hexagonal AcGe2 in P6/mmm was studied in PBE, where its energy of formation equals -0.61 eV per atom.